FeNiB [P4/mbm]; r²SCAN; shear modulus: 100 GPa; Young's modulus: 264 GPa
SnLa3Li3Si2 [P-62m]; r²SCAN; shear modulus: 35 GPa; Young's modulus: 85 GPa
ReVB [Ima2]; r²SCAN; shear modulus: 181 GPa; Young's modulus: 459 GPa
VCdO3 [Pnma]; r2SCAN+rVV10; shear modulus: 34 GPa; Young's modulus: 91 GPa
TaTi3P4 [R3m]; r²SCAN; shear modulus: 103 GPa; Young's modulus: 253 GPa
Zn3Rb2S4 [Ibam]; r2SCAN+rVV10; shear modulus: 19 GPa; Young's modulus: 49 GPa
LaCoAl4 [Pmma]; r²SCAN; shear modulus: 66 GPa; Young's modulus: 158 GPa
Ta2TcRh [Fm-3m]; r²SCAN; shear modulus: 63 GPa; Young's modulus: 176 GPa